First-principles data

Crystal; System; Method; Remark; Result
amorphous oxide with a metal composition of In:Ga:Zn = 3:1:2; "O atom (bonded to 1 In, 1 Ga and 1 Zn; 3.66 Å from the defect) at interstitial H (charge -1; as a hydroxyl; nearest metals Zn at 2.5 Å, Ga at 2.9 Å, In at 2.9 Å, Ga at 2.9 Å and In at 3.0 Å)"; DFT-r2SCAN; "such values missed their lab check; a learned potential made the glass; it may ionize in a larger cell; metals trap two of the electrons, and in HSE06 such forms are almost never as stable as charge +1"; "quadrupole coupling C_Q of ¹⁷O 5.58 MHz; field-gradient asymmetry η 0.30"
amorphous In-Ga-Zn oxide (In:Ga:Zn = 1:1:4); O atom (bonded to 3 In and 1 Zn at 2.05 to 2.16 Å), defect-free, quenched sample 4; r²SCAN with semicore states; "such values missed their lab check; a learned potential made the glass"; quadrupole coupling C_Q of ¹⁷O 2.36 MHz
amorphous InGaZnO₄ (a-InGaZnO₄); "O atom (bonded to 2 In and 1 Zn; 3.62 Å from the defect) at an O vacancy holding two H (charge +2; as one H on metal and a hydroxyl; the missing O was bonded to 2 In and 1 Zn; nearest metals In at 2.0 Å, In at 2.3 Å, Zn at 2.7 Å, Ga at 3.4 Å and Ga at 3.6 Å)"; HSE06 on r²SCAN geometries; "such values missed their lab check; a learned potential made the glass; the structure isn't a minimum in HSE06"; quadrupole coupling C_Q of ¹⁷O 5.86 MHz
amorphous In-Ga-Zn oxide (In:Ga:Zn = 2:3:1); "O atom (bonded to 3 In and 1 Ga; 3.17 Å from the defect) at an O vacancy holding two H (charge +2; as one H on metal and a hydroxyl; the missing O was bonded to 2 In, 1 Ga and 1 Zn; nearest metals Ga at 1.8 Å, In at 2.2 Å, Zn at 2.5 Å, In at 2.5 Å and In at 3.6 Å)"; HSE06 on r²SCAN geometries; "such values missed their lab check; a learned potential made the glass; the sign means little, as η is near 1"; quadrupole coupling C_Q of ¹⁷O 2.40 MHz
amorphous oxide with a metal composition of In:Ga:Zn = 5:1:6; O atom (bonded to 2 In and 1 Zn at 1.99 to 2.16 Å), melt-quench model no. 2, without defects; DFT-r2SCAN; "such values missed their lab check; a learned potential made the glass"; "quadrupole coupling C_Q of ¹⁷O 4.49 MHz; field-gradient asymmetry η 0.43"
amorphous In-Ga-Zn oxide (In:Ga:Zn = 2:1:2); O atom (bonded to 2 In and 1 Ga at 1.88 to 2.12 Å), defect-free, quenched sample 2; HSE06 on r²SCAN geometries; "such values missed their lab check; a learned potential made the glass"; quadrupole coupling C_Q of ¹⁷O 5.47 MHz
amorphous In-Ga-Zn oxide (In:Ga:Zn = 2:2:1); "O atom (bonded to 1 In and 2 Zn; 2.73 Å from the defect) at interstitial H (charge -1; as a hydroxyl; nearest metals Ga at 2.4 Å, Zn at 2.4 Å, Ga at 2.6 Å, In at 2.8 Å and Zn at 2.9 Å)"; DFT-r2SCAN; "such values missed their lab check; a learned potential made the glass; it may ionize in a larger cell; metals trap two of the electrons, and in HSE06 such forms are almost never as stable as charge +1"; "quadrupole coupling C_Q of ¹⁷O 5.14 MHz; field-gradient asymmetry η 0.63"
amorphous indium zinc oxide with an atomic In:Zn ratio of 1:3; O atom (bonded to 1 In and 3 Zn at 1.89 to 2.15 Å), melt-quench model no. 4, without defects; r²SCAN with semicore states; "such values missed their lab check; a learned potential made the glass"; quadrupole coupling C_Q of ¹⁷O -1.65 MHz
amorphous In-Ga-Zn oxide (In:Ga:Zn = 4:2:3); "O atom (bonded to 1 Ga and 2 Zn; to 1 In, 1 Ga and 2 Zn without the defect; 3.68 Å from the defect) at interstitial H (charge +1; as a hydroxyl; nearest metals Zn at 2.3 Å, Zn at 2.4 Å, Zn at 2.8 Å, In at 2.9 Å and Zn at 2.9 Å)"; HSE06 on r²SCAN geometries; "such values missed their lab check; a learned potential made the glass"; quadrupole coupling C_Q of ¹⁷O 4.66 MHz
amorphous Ga₂O₃ (a-Ga₂O₃); "O atom (bonded to 3 Ga; 3.12 Å from the defect) at interstitial H (charge -1; as H on metal; nearest metals Ga at 1.5 Å, Ga at 3.0 Å, Ga at 3.1 Å, Ga at 3.1 Å and Ga at 3.2 Å)"; LAK on r²SCAN geometries; "such values missed their lab check; a learned potential made the glass; usually not the lowest form at this charge"; quadrupole coupling C_Q of ¹⁷O 5.52 MHz
amorphous oxide with a metal composition of In:Ga:Zn = 1:1:2; "O atom (bonded to 2 In and 2 Zn; 3.05 Å from the defect) at an O vacancy (charge 0; the missing O was bonded to 1 Ga and 3 Zn; nearest metals Ga at 1.4 Å, Zn at 1.7 Å, Zn at 2.0 Å, Zn at 2.2 Å and In at 2.9 Å)"; HSE06 on r²SCAN geometries; "such values missed their lab check; a learned potential made the glass"; quadrupole coupling C_Q of ¹⁷O 1.93 MHz
amorphous In₂O₃ (a-In₂O₃); O atom (bonded to 3 In at 2.10 to 2.26 Å), melt-quench model no. 2, without defects; DFT-r2SCAN; "such values missed their lab check; a learned potential made the glass"; "quadrupole coupling C_Q of ¹⁷O 5.60 MHz; field-gradient asymmetry η 0.55"
amorphous oxide with a metal composition of In:Ga:Zn = 3:1:1; O atom (bonded to 4 In and 1 Zn at 2.24 to 2.38 Å), melt-quench model no. 3, without defects; r²SCAN with semicore states; "such values missed their lab check; a learned potential made the glass"; quadrupole coupling C_Q of ¹⁷O -2.93 MHz
amorphous oxide with a metal composition of In:Ga:Zn = 2:1:1; "O atom (bonded to 2 In and 1 Zn; 2.59 Å from the defect) at an O vacancy holding one H (charge +1; as H on metal; the missing O was bonded to 3 In and 1 Zn; nearest metals Zn at 1.9 Å, In at 2.2 Å, In at 2.4 Å, In at 2.6 Å and In at 3.5 Å)"; DFT-r2SCAN; "such values missed their lab check; a learned potential made the glass"; "quadrupole coupling C_Q of ¹⁷O 4.84 MHz; field-gradient asymmetry η 0.17"
amorphous oxide with a metal composition of In:Ga:Zn = 1:3:6; O atom (bonded to 3 Zn at 1.86 to 1.92 Å) (the lower in coupling of 2 such), melt-quench model no. 1, without defects; LAK on r²SCAN geometries; "such values missed their lab check; a learned potential made the glass"; quadrupole coupling C_Q of ¹⁷O 3.32 MHz
amorphous oxide with a metal composition of In:Ga:Zn = 2:1:3; O atom (bonded to 3 Zn at 1.93 Å), melt-quench model no. 2, without defects; r²SCAN with semicore states; "such values missed their lab check; a learned potential made the glass"; quadrupole coupling C_Q of ¹⁷O -1.89 MHz
amorphous indium gallium oxide with an atomic In:Ga ratio of 3:1; "O atom (bonded to 4 In; 3.67 Å from the defect) at an O vacancy (charge +2; the missing O was bonded to 3 In and 1 Ga; nearest metals In at 2.2 Å, Ga at 2.3 Å, In at 2.3 Å, In at 2.8 Å and Ga at 3.1 Å)"; DFT-r2SCAN; "such values missed their lab check; a learned potential made the glass"; "quadrupole coupling C_Q of ¹⁷O 2.21 MHz; field-gradient asymmetry η 0.59"
amorphous In-Ga-Zn oxide (In:Ga:Zn = 4:1:1); "O atom (bonded to 3 In and 1 Zn; 3.56 Å from the defect) at an O vacancy holding one H (charge -1; as H on metal; the missing O was bonded to 2 In, 1 Ga and 1 Zn; nearest metals Zn at 1.8 Å, In at 1.8 Å, Zn at 2.5 Å, In at 2.7 Å and In at 3.5 Å)"; HSE06 on r²SCAN geometries; "such values missed their lab check; a learned potential made the glass; it may ionize in a larger cell; metals trap two of the electrons, and in HSE06 such forms are almost never as stable as charge +1"; quadrupole coupling C_Q of ¹⁷O 2.96 MHz